Computed values

Crystal; System; Theory; Remark; per-cell infrared absorption intensity summed over x and y in the surface plane [km/mol]
α-cristobalite SiO2(101) slab bearing 4.9 single silanols (≡Si-OH) per square nanometer of surface; "band of the skeletal bend at C bonded to three C and N (mixed with the skeletal bend at Mo bonded to three N and O; rock of CH3 bonded to C; one mode per cell) at the reacting site after the step O-H* + Mo(NtBu)2(NMe2)2 → O-Mo(NtBu)2(NMe2)* + HNMe2, lateral cell size 1.6 nm²"; PBEsol; "not checked against measurements; the product may have lower forms; rough, from few k-points"; 22